{"formula": "AuCo", "sg": "#123", "xc": "DFT (PBE)", "remark": "doubtful: it includes the strain energy of another functional's geometry", "mixing enthalpy (reference states: Au and Co, both in space group Fm-3m) [meV/atom]": 277.4}
{"formula": "cubic magnesium stannide(111) surface", "case": "3.9 Å film", "xc": "DFT-LDA", "ionization potential [eV]": 3.92}